compound, system, theory, remark, result
bare (10-10)-oriented AlN surface, "ordered monolayer of the phosphonic acid C4H11O3P (R-PO(OH)2 → RPO3H* + H*, R = butyl, H* on a surface anion)", optB88-vdW on rev-vdW-DF2 geometries, "not checked against measurements; a small difference, which magnifies errors; at one density or more, protons moved, so the layer isn't quite the equation's product; at one density or more, the molecules pull a cation off the surface, and may etch it", energy change per molecule added on taking the packing density from 3.24 to 4.32 per nm² (negative if energy is released) -3.6 eV
clean rutile TiO2(110) slab, "ordered monolayer of the carboxylic acid C12H25NO2 (R-COOH → RCOO* + H*, R = 11-aminoundecyl, H* on a surface anion)", optB88-vdW on rev-vdW-DF2 geometries, "not checked against measurements; sensitive to the slab's thickness; a small difference, which magnifies errors; at one density or more, protons moved, so the layer isn't quite the equation's product", energy change per molecule added on taking the packing density from 2.61 to 3.49 per nm² (negative if energy is released) -3.1 eV